Simulation summary

## MgFeAlO4 [P4122], (001) surface, ending in half a plane of Mg over O, from the bulk band edges
HSE06 hybrid DFT results
E_vac − E_VBM: 6.59 eV

## La4O4Se2S [Amm2], (100) surface, ending in half a plane of LaO over Se, from the bulk band edges
r2SCAN meta-GGA results
E_vac − E_VBM: 4.75 eV

## K2NdP2S7 [P21/c], (10-2) surface, ending in K over S, from the bulk band edges
HSE06 hybrid DFT results
remark: 4f levels left out
E_vac − E_VBM: 5.68 eV

## CaSn2F6 [P-1], (001) surface, ending in F over Sn, from the bulk band edges
r²SCAN+rVV10 results
E_vac − E_VBM: 5.82 eV

## Nb3Se5Cl7 [P21/m], (10-1) surface, ending in 3 Se over Cl, from the bulk band edges
r²SCAN+rVV10 results
E_vac − E_VBM: 5.64 eV

## Ba2CaB6O12 [R-3c], (10-14) surface, ending in O (out of BaO) over Ba (out of BaO) and B, from the bulk band edges
r2SCAN meta-GGA results
E_vac − E_VBM: 7.02 eV

## orthorhombic Ba5Nb2O10 [Cmc21], (010) surface, outermost layer a half-occupied layer of Ba, subsurface a half-occupied layer of Ba and O, from the bulk band edges
r2SCAN meta-GGA results
E_vac − E_VBM: 4.15 eV

## K2Sn2O3 [I213], (100) surface, ending in K4O2 over O, from the bulk band edges
r2SCAN meta-GGA results
remark: The ionisation energy lies outside the usual range, so it may be wrong
E_vac − E_VBM: 1.53 eV

## triclinic CsH3P2O6 [P-1], (011) surface, outermost layer 2 H, subsurface a half-occupied layer of O and O, from the bulk band edges
r2SCAN meta-GGA results
E_vac − E_VBM: 6.40 eV

## Sr9Cu2Zn4O14 [C2/m], (100) surface, ending in O over SrO2, from the bulk band edges
r2SCAN meta-GGA results
E_vac − E_VBM: 3.55 eV

## orthorhombic Sr2CdAs2 [Cmc21], (010) surface, outermost layer Sr, subsurface As and Cd, from the bulk band edges
HSE06 hybrid DFT results
E_vac − E_VBM: 3.38 eV

## monoclinic Fe2O2(TeO3) [P21/c], (10-1) surface, outermost layer O, subsurface O and Fe, from the bulk band edges
HSE06 hybrid DFT results
E_vac − E_VBM: 7.48 eV

## orthorhombic BaVO3Cl [Pnma], (001) surface, outermost layer O, subsurface BaO2, from the bulk band edges
HSE06 hybrid DFT results
E_vac − E_VBM: 7.78 eV

## orthorhombic BiSbSe3 [Pnma], (103) surface, outermost layer Se, subsurface Se, Se, BiSb (out of BiSbSe) and BiSbSe, from the bulk band edges
r²SCAN+rVV10 results
E_vac − E_VBM: 5.41 eV

## orthorhombic Ca4N2S [Cmcm], (001) surface, outermost layer a half-occupied layer of CaS, subsurface Ca, from the bulk band edges
HSE06 hybrid DFT results
E_vac − E_VBM: 2.89 eV

## orthorhombic LiLa4NiO8 [Cmmm], (010) surface, outermost layer 2 O, subsurface 2 La, from the bulk band edges
r²SCAN+U results
E_vac − E_VBM: 4.80 eV

## trirutile Fe2TeO6, (001) surface, outermost layer FeO2, subsurface TeO2, from the bulk band edges
r²SCAN+U results
E_vac − E_VBM: 6.36 eV

## tetragonal Cu2CdSiSe4 [I-42m], (001) surface, outermost layer a half-occupied layer of Cu, subsurface 2 Se, from the bulk band edges
HSE06 hybrid DFT results
E_vac − E_VBM: 5.36 eV

## cubic Ca3PI3 [I4132], (310) surface, outermost layer a half-occupied layer of Ca2P2I2, subsurface Ca, from the bulk band edges
HSE06 hybrid DFT results
E_vac − E_VBM: 5.32 eV

## AgBiFe2O6(O2) [P1], (111) surface, ending in half a plane of O over O, from the bulk band edges
r2SCAN meta-GGA results
E_vac − E_VBM: 6.27 eV

## orthorhombic La4O4Se3 [Amm2], (010) surface, outermost layer 2 Se (out of La4O4Se3), subsurface La4O4Se2 (out of La4O4Se3) and La4O4Se3, from the bulk band edges
r2SCAN meta-GGA results
E_vac − E_VBM: 5.56 eV

## monoclinic Sr3Cu3(PO4)4 [C2/c], (100) surface, outermost layer Cu, subsurface O, from the bulk band edges
r2SCAN meta-GGA results
E_vac − E_VBM: 6.14 eV

## cubic K3SbSe3 [P213], (210) surface, outermost layer Sb, subsurface K and Se, from the bulk band edges
r²SCAN+rVV10 results
E_vac − E_VBM: 4.49 eV

## Li2CdSiS4 [Pmn21], (120) surface, ending in Li over S, Cd, half a plane of S and S, from the bulk band edges
HSE06 hybrid DFT results
E_vac − E_VBM: 6.58 eV

## triclinic SrCo2(PO4)2 [P-1], (001) surface, outermost layer O, subsurface Co, from the bulk band edges
HSE06 hybrid DFT results
E_vac − E_VBM: 8.44 eV

## tetragonal Mg2ZnN2 [I4/mmm], (110) surface, outermost layer Mg2ZnN2, subsurface Mg2ZnN2, from the bulk band edges
r2SCAN meta-GGA results
E_vac − E_VBM: 4.36 eV

## monoclinic CH3NH3AsO2·H2O [P21], (101) surface, outermost layer 2 H, subsurface O, from the bulk band edges
HSE06 hybrid DFT results
E_vac − E_VBM: 5.38 eV

## TlH2PO4 [P21/c], (001) surface, ending in O over H, O and Tl, from the bulk band edges
r2SCAN meta-GGA results
E_vac − E_VBM: 7.50 eV

## Y-211 (BaY2CuO5), (100) surface, outermost layer YO2, subsurface BaO, from the bulk band edges
r2SCAN meta-GGA results
E_vac − E_VBM: 4.01 eV

## monoclinic Sr2CaSnTe4 [P2/m], (111) surface, outermost layer Sr2CaSnTe4, subsurface Sr2CaSnTe4, from the bulk band edges
HSE06 hybrid DFT results
E_vac − E_VBM: 4.61 eV

## β-TeO2 [Pbca], (021) surface, ending in O over Te, from the bulk band edges
HSE06 hybrid DFT results
E_vac − E_VBM: 6.33 eV

## tetragonal Ba2YFe3O8 [P4/mmm], (101) surface, outermost layer O, subsurface BaFe, from the bulk band edges
r²SCAN+U results
E_vac − E_VBM: 3.88 eV